Computed values

| Compound | Space group | Theory | Volume [Å³/atom] |
|---|---|---|---|
| tetragonal Sn2NiLaGe | I4mm | PBEsol | 21.6 |
| monoclinic CrV | C2/c | PBEsol | 11.9 |